Simulation summary

r2SCAN+D3(BJ) gives C₁₀H₁₀F₆IN₂P in No. 12 (biaxial ε∥ = -0.5%, (100) plane) a longest P–neighbour distance in the first coordination sphere of 1.619 Å.
HSE06 hybrid DFT predicts that Ga₃Al₃Sb₂PAs₃ in No. 8 (+3% uniaxial deformation along [100]) has a longest P–neighbour distance in the first coordination sphere of 2.434 Å and a mean transverse normal strain of -0.692 %.
r2SCAN meta-GGA gives Sc₆AsP₂Sb₃ in No. 12 (biaxial ε∥ = -1.5%, (010) plane) a longest P–neighbour distance in the first coordination sphere of 2.696 Å and a strain perpendicular to the (010) plane of 1.159 %.
r2SCAN meta-GGA gives In₃BP₄ in No. 44 (biaxial ε∥ = +1.2%, (001) plane) a longest P–neighbour distance in the first coordination sphere of 2.590 Å and a strain perpendicular to the (001) plane of -1.135 %.
r2SCAN meta-GGA predicts that GaAl5P4As2 in Cm (+2% biaxial strain in the (001) plane) has a longest P–neighbour distance in the first coordination sphere of 2.422 Å and a strain perpendicular to the (001) plane of -1.539 %.
r2SCAN meta-GGA gives La₄Cu₄As₃P in No. 44 (at p = 6 GPa) a longest P–neighbour distance in the first coordination sphere of 2.302 Å and a relative volume change of -5.496 %.
r2SCAN meta-GGA gives Sc₄PAsBi₂ in No. 10 (biaxial ε∥ = -3%, (010) plane) a longest P–neighbour distance in the first coordination sphere of 2.714 Å and a strain perpendicular to the (010) plane of 2.260 %.
r2SCAN meta-GGA gives Sc₂PSe in No. 59 (biaxial ε∥ = +0.75%, (001) plane) a longest P–neighbour distance in the first coordination sphere of 2.705 Å and a strain perpendicular to the (001) plane of -0.464 %.
r2SCAN meta-GGA predicts that B₅Al₃PSb₇ in No. 25 (-1.6% uniaxial deformation along [100]) has a longest P–neighbour distance in the first coordination sphere of 2.027 Å and a mean transverse normal strain of 0.332 %.
r2SCAN meta-GGA gives Ca₂Ag₇AuP₄ in No. 6 (biaxial ε∥ = -1.2%, (001) plane) a longest P–neighbour distance in the first coordination sphere of 2.721 Å and a strain perpendicular to the (001) plane of 1.167 %.
r2SCAN meta-GGA gives NbP₂ in No. 12 (biaxial ε∥ = +1%, (001) plane) a longest P–neighbour distance in the first coordination sphere of 2.938 Å and a strain perpendicular to the (001) plane of -0.711 %.
r2SCAN meta-GGA predicts that Ba₂InSbP in No. 11 (at p = 2 GPa) has a longest P–neighbour distance in the first coordination sphere of 2.500 Å and a relative volume change of -6.421 %.
r2SCAN meta-GGA predicts that WGaP in No. 5 (biaxial ε∥ = +3%, (001) plane) has a longest P–neighbour distance in the first coordination sphere of 3.189 Å and a strain perpendicular to the (001) plane of -1.774 %.
HSE06 hybrid DFT predicts that Ga3AlP2As2 in Fmm2 (+1% biaxial strain in the (100) plane) has a longest P–neighbour distance in the first coordination sphere of 2.403 Å and a strain perpendicular to the (100) plane of -0.490 %.
r2SCAN meta-GGA gives Ag3P11 in Cm (-2% biaxial strain in the (100) plane) (remark: doubtful: the result may have an error that comes from the set-up or the analysis) a longest P–neighbour distance in the first coordination sphere of 2.542 Å.
r2SCAN meta-GGA predicts that In4B3P7 in Imm2 (at 12 GPa) has a longest P–neighbour distance in the first coordination sphere of 2.035 Å and a relative volume change of -9.856 %.
r2SCAN+D3(BJ) gives BaP₂O₄H₄ in No. 68 (-0.5% uniaxial deformation along [001]) a longest P–neighbour distance in the first coordination sphere of 1.512 Å.
r2SCAN meta-GGA gives Sr6AsP2At3 in C2/m (-2% uniaxial strain along [100]) a longest P–neighbour distance in the first coordination sphere of 3.044 Å and a mean transverse normal strain of 0.518 %.
r2SCAN meta-GGA gives Al8N2P4SbAs in Amm2 (-2.25% uniaxial strain along [001]) a longest P–neighbour distance in the first coordination sphere of 2.364 Å and a mean transverse normal strain of 0.767 %.
r2SCAN meta-GGA gives In2PAs in Pm (+2.4% biaxial strain in the (001) plane) a longest P–neighbour distance in the first coordination sphere of 2.614 Å and a strain perpendicular to the (001) plane of -1.353 %.
r2SCAN meta-GGA gives Ga2Al6P6BiSb in Cm (at 1 GPa) a longest P–neighbour distance in the first coordination sphere of 2.411 Å and a relative volume change of -1.283 %.
rVV10 gives C₄H₁₂P₁₀S₈ in No. 2 (at p = 2 GPa) a longest P–neighbour distance in the first coordination sphere of 2.221 Å and a relative volume change of -10.10 %.
r2SCAN meta-GGA gives Ga₂Al₆N₆AsP in No. 8 (+3% uniaxial deformation along [100]) a longest P–neighbour distance in the first coordination sphere of 2.308 Å and a mean transverse normal strain of -0.579 %.
r2SCAN meta-GGA gives NaZrPO₅ in No. 15 (biaxial ε∥ = +3.6%, (001) plane) a longest P–neighbour distance in the first coordination sphere of 1.549 Å and a strain perpendicular to the (001) plane of -2.573 %.
r2SCAN meta-GGA gives In₂Ga₃P₄Sb in No. 8 (-1.2% uniaxial deformation along [010]) a longest P–neighbour distance in the first coordination sphere of 2.563 Å and a mean transverse normal strain of 0.288 %.
r2SCAN+D3(BJ) gives P4SO6 in P21/c (at 2 GPa) a longest P–neighbour distance in the first coordination sphere of 1.684 Å and a relative volume change of -11.10 %.
r2SCAN meta-GGA gives In₃PAs₂ in No. 44 (biaxial ε∥ = -1.6%, (001) plane) a longest P–neighbour distance in the first coordination sphere of 2.563 Å and a strain perpendicular to the (001) plane of 1.721 %.
r2SCAN meta-GGA predicts that Ga₆PAs₅ in No. 8 (biaxial ε∥ = -2%, (010) plane) has a longest P–neighbour distance in the first coordination sphere of 2.365 Å and a strain perpendicular to the (010) plane of 1.142 %.
HSE06 hybrid DFT predicts that Ga6AlPSb6 in Imm2 (-1% biaxial strain in the (001) plane) has a longest P–neighbour distance in the first coordination sphere of 2.472 Å and a strain perpendicular to the (001) plane of 0.864 %.
HSE06 hybrid DFT predicts that Li₃PSe₄ in No. 31 (biaxial ε∥ = -1.6%, (010) plane) has a longest P–neighbour distance in the first coordination sphere of 2.206 Å and a strain perpendicular to the (010) plane of 1.605 %.
r2SCAN meta-GGA predicts that Ba₂CuP₂ in No. 36 has a longest P–neighbour distance in the first coordination sphere of 2.317 Å.
r2SCAN meta-GGA predicts that ordered InP₀.₄Sb₀.₆ in No. 71 has a longest P–neighbour distance in the first coordination sphere of 2.927 Å.